DFT-PBEsol gives Y3AlN4 (space group R-3m) (remark: doubtful: it includes the strain energy of another functional's geometry) an enthalpy of formation of -1.6 eV per atom.
LAK predicts that GeSi3C3Sn (space group P3m1) (remark: doubtful: it includes the strain energy of another functional's geometry) has an enthalpy of formation of 0.3 eV per atom.
PBE+SOC gives ScTaCd2As2 (space group F222) (remark: doubtful: it includes the strain energy of another functional's geometry) an enthalpy of formation of 0.0 eV per atom.
PET-OMat-S (machine-learned potential) gives ordered Sn0.5Ge2.5C (space group P3m1) (remark: doubtful: it includes the strain energy of another functional's geometry) an enthalpy of formation of 0.5 eV per atom.
DFT-PBE predicts that ordered Sn0.5Ge0.5Se0.25Te0.75 (space group Cm) has an enthalpy of formation of -0.2 eV per atom.
PBE+D3(BJ) predicts that Ga3Al3As2PSb3 (space group P31m) (P31m order with 33% unlike pairs) (remark: doubtful: it includes the strain energy of another functional's geometry) has an enthalpy of formation of -0.2 eV per atom.
PBEsol+SOC predicts that Ca2TeSe (space group P4/nmm) (remark: doubtful: it includes the strain energy of another functional's geometry) has an enthalpy of formation of -1.8 eV per atom.
DFT-PBE predicts that LaLuSc2O6 (space group P-3m1) (remark: doubtful: it includes the strain energy of another functional's geometry) has an enthalpy of formation of -3.5 eV per atom.
DFT-PBE predicts that ordered Hf0.5Zr0.5NF (space group P-4m2) has an enthalpy of formation of -2.3 eV per atom.
DFT-PBEsol predicts that IrPtCu9Al (space group Imm2) (remark: doubtful: it includes the strain energy of another functional's geometry) has an enthalpy of formation of -0.1 eV per atom.
DFT-PBE predicts that La2CdGe (space group Amm2) has an enthalpy of formation of -0.5 eV per atom.
DFT-PBE predicts that FePtNi6 (space group Fm-3m) has an enthalpy of formation of -0.1 eV per atom.
rev-vdW-DF2 predicts that AuYH4 (space group Cmmm) has an enthalpy of formation of -0.2 eV per atom.
WC predicts that SrPbTi2O6 (space group I-42m) (remark: doubtful: it includes the strain energy of another functional's geometry) has an enthalpy of formation of -2.8 eV per atom.
MACE-MPA-0 (machine-learned potential) gives Sn2Ge3C3 (space group P3m1) an enthalpy of formation of 0.6 eV per atom.
PBE+U gives AgV6O15F (space group Amm2) an enthalpy of formation of -2.1 eV per atom.
DFT-PBEsol gives Sr2Mn2SiGe (space group Pmm2) an enthalpy of formation of -0.1 eV per atom.
DFT-PBEsol gives bismuth scandate (space group Pm-3m) an enthalpy of formation of -2.1 eV per atom.
DFT-PBEsol gives Cd3PSb (space group Pmm2) an enthalpy of formation of 0.1 eV per atom.
SevenNet-0 (machine-learned potential) predicts that IrIn3 (space group P42/mnm) has an enthalpy of formation of -0.2 eV per atom.
DFT (LDA) gives Pb2MnN2 (space group I4/mmm) (remark: doubtful: it includes the strain energy of another functional's geometry) an enthalpy of formation of 0.5 eV per atom.
MACE-MPA-0 (machine-learned potential) gives TaVN2 (space group Imm2) an enthalpy of formation of -1.0 eV per atom.
PBE+D2 predicts that Sr3Fe2O5Br2 (space group I4/mmm) (remark: doubtful: it includes the strain energy of another functional's geometry) has an enthalpy of formation of -2.2 eV per atom.
DFT-PBEsol gives LaScTa2O8 (space group P2) an enthalpy of formation of -3.3 eV per atom.